First-principles data

Calculations on MgHg2 (Pnma, No. 62) with PBE yield an energy of formation of -0.14 eV per atom. Experimentally, MgHg2 (I4/mmm) has a formation enthalpy of -60.5 kJ/mol (298 K, Knudsen effusion mass spectrometry).
With r²SCAN, we obtain for Li5CuS3 (I-4m2, No. 119) an energy of formation of -1.28 eV per atom.
With r²SCAN, we obtain for LiMgAs (F-43m, No. 216) an energy of formation of -0.90 eV per atom.
Calculations on LiSbS2 (C2/c, No. 15) with r2SCAN+rVV10 yield an energy of formation of -0.78 eV per atom.
With r²SCAN, we obtain for RhPtAs (Pnma, No. 62) an energy of formation of -0.28 eV per atom.
Calculations on CrWO4 (Immm, No. 71) with r²SCAN yield an energy of formation of -2.33 eV per atom.
With r²SCAN, we obtain for CrCoB (Pnma, No. 62) (NM calculation) an energy of formation of -0.18 eV per atom.
Calculations on Li2PdF6 (C2/m, No. 12) with r2SCAN+rVV10 yield an energy of formation of -2.27 eV per atom.
With r2SCAN+U, we obtain for CuCo2O3 (R3m, No. 160) an energy of formation of -1.01 eV per atom.
Calculations on MnTiO4 (Pmmm, No. 47) with r2SCAN+U yield an energy of formation of -2.55 eV per atom.
Calculations on CeOs5B4 (P2/m) with r²SCAN yield an energy of formation of -0.27 eV per atom.
Calculations on KBaUTe3 (C2/m) with PBE yield an energy of formation of -1.14 eV per atom.